DFT results

DFT (r2SCAN) run on cubic Y4AuGa12 [Im-3m, No. 229] finished: mean Bader basin volume (Y) = 15.8 Å³, mean Bader basin volume (Au) = 24.9 Å³, mean Bader basin volume (Ga) = 19.4 Å³
r2SCAN+U run on monoclinic Na2Mn2Si2O7 [P21/c, No. 14] finished: mean Bader basin volume (Na) = 8.9 Å³, mean Bader basin volume (Mn) = 11.8 Å³, mean Bader basin volume (Si) = 2.8 Å³, mean Bader basin volume (O) = 17.0 Å³
DFT (r2SCAN) run on hexagonal Dy3Ni7B2 [P63/mmc, No. 194] finished: mean Bader basin volume (Dy) = 15.2 Å³, mean Bader basin volume (Ni) = 13.4 Å³, mean Bader basin volume (B) = 8.0 Å³
DFT (r2SCAN) run on orthorhombic CaCrO4 [Cmcm, No. 63] finished: mean Bader basin volume (Ca) = 12.2 Å³, mean Bader basin volume (Cr) = 7.3 Å³, mean Bader basin volume (O) = 17.6 Å³
DFT (r2SCAN) run on tetragonal MgPd12Au3 [P4/mmm, No. 123] finished: mean Bader basin volume (Mg) = 5.3 Å³, mean Bader basin volume (Pd) = 15.9 Å³, mean Bader basin volume (Au) = 17.2 Å³
r2SCAN+rVV10 run on rhombohedral CuTe3 [R-3m, No. 166] finished: mean Bader basin volume (Cu) = 13.8 Å³, mean Bader basin volume (Te) = 28.8 Å³
r2SCAN+U run on CrAsO4 [Imma] finished: mean Bader basin volume (Cr) = 7.8 Å³, mean Bader basin volume (As) = 7.6 Å³, mean Bader basin volume (O) = 14.4 Å³
r2SCAN+rVV10 run on Rb5As2Br2 [Cmce] finished: mean Bader basin volume (Rb) = 30.1 Å³, mean Bader basin volume (As) = 45.4 Å³, mean Bader basin volume (Br) = 46.8 Å³
DFT (r2SCAN) run on orthorhombic Zr2Ni3Si4 [Cmce, No. 64] finished: mean Bader basin volume (Zr) = 13.3 Å³, mean Bader basin volume (Ni) = 12.8 Å³, mean Bader basin volume (Si) = 14.1 Å³
DFT (r2SCAN) run on hexagonal Ti5P3O [P63/mcm, No. 193] finished: mean Bader basin volume (Ti) = 9.5 Å³, mean Bader basin volume (P) = 19.4 Å³, mean Bader basin volume (O) = 9.8 Å³
DFT (r2SCAN) run on monoclinic Cs5Ac2F12 [C2/m, No. 12] finished: mean Bader basin volume (Cs) = 36.6 Å³, mean Bader basin volume (Ac) = 20.6 Å³, mean Bader basin volume (F) = 17.4 Å³
r2SCAN+rVV10 run on tetragonal La8Sb5Se [I-4, No. 82] finished: mean Bader basin volume (La) = 25.5 Å³, mean Bader basin volume (Sb) = 40.5 Å³, mean Bader basin volume (Se) = 33.0 Å³
DFT (r2SCAN) run on CsAc(SO4)2 [P21/m] finished: mean Bader basin volume (Cs) = 34.4 Å³, mean Bader basin volume (Ac) = 21.3 Å³, mean Bader basin volume (S) = 3.4 Å³, mean Bader basin volume (O) = 16.5 Å³
DFT (r2SCAN) run on orthorhombic IrPtSi2 [Pmc21, No. 26] finished: mean Bader basin volume (Ir) = 19.7 Å³, mean Bader basin volume (Pt) = 19.8 Å³, mean Bader basin volume (Si) = 9.6 Å³
DFT (r2SCAN) run on rhombohedral BaRh2Cu [R3m, No. 160] finished: mean Bader basin volume (Ba) = 28.5 Å³, mean Bader basin volume (Rh) = 22.6 Å³, mean Bader basin volume (Cu) = 16.5 Å³
DFT (r2SCAN) run on rhombohedral BiCm3Sn4O14 [R-3m, No. 166] finished: mean Bader basin volume (Bi) = 17.4 Å³, mean Bader basin volume (Cm) = 17.0 Å³, mean Bader basin volume (Sn) = 10.1 Å³, mean Bader basin volume (O) = 13.5 Å³
DFT (r2SCAN) run on orthorhombic PaNbO5 [P2221, No. 17] finished: mean Bader basin volume (Pa) = 15.4 Å³, mean Bader basin volume (Nb) = 9.5 Å³, mean Bader basin volume (O) = 15.2 Å³
r2SCAN+U run on UBrF2 [Cmcm] finished: mean Bader basin volume (U) = 19.3 Å³, mean Bader basin volume (Br) = 33.9 Å³, mean Bader basin volume (F) = 13.1 Å³
DFT (r2SCAN) run on Na2Cr2SnSe6 [C2/m] finished: mean Bader basin volume (Na) = 9.9 Å³, mean Bader basin volume (Cr) = 10.8 Å³, mean Bader basin volume (Sn) = 16.5 Å³, mean Bader basin volume (Se) = 33.2 Å³
DFT (r2SCAN) run on rhombohedral Zn17Ga2 [R-3m, No. 166] finished: mean Bader basin volume (Zn) = 15.1 Å³, mean Bader basin volume (Ga) = 20.5 Å³
r2SCAN+rVV10 run on hexagonal ordered W0.75Mo0.25S2 [P-6m2, No. 187] finished: mean Bader basin volume (W) = 12.7 Å³, mean Bader basin volume (Mo) = 12.4 Å³, mean Bader basin volume (S) = 20.9 Å³
DFT (r2SCAN) run on tetragonal Sc3PtAu2 [P4/mmm, No. 123] finished: mean Bader basin volume (Sc) = 10.7 Å³, mean Bader basin volume (Pt) = 26.5 Å³, mean Bader basin volume (Au) = 27.2 Å³
DFT (r2SCAN) run on orthorhombic Hf4Ru3Pd [Pmmm, No. 47] finished: mean Bader basin volume (Hf) = 13.2 Å³, mean Bader basin volume (Ru) = 21.3 Å³, mean Bader basin volume (Pd) = 20.5 Å³
r2SCAN+rVV10 run on monoclinic Mg3Si4O10(O2) [Cc, No. 9] finished: mean Bader basin volume (Mg) = 4.5 Å³, mean Bader basin volume (Si) = 2.8 Å³, mean Bader basin volume (O) = 16.3 Å³